* gaseous InH2F: RPBE//r2SCAN+rVV10 (remark: only r2SCAN+rVV10 has a lab check's verdict) dimerisation energy (per dimer, negative if bound) -1.49 eV
* gaseous AlI3: r2SCAN+rVV10 dimerisation energy (per dimer, negative if bound) -1.13 eV
* gaseous GaBr3: RPBE//r2SCAN+rVV10 (remark: only r2SCAN+rVV10 has a lab check's verdict) dimerisation energy (per dimer, negative if bound) -0.39 eV